Computed values

Calculations on DyOSi3 (space group P-3m1, No. 164) with HSE06 (remark: 4f levels left out) yield a calculated least direct gap of 1.68 eV.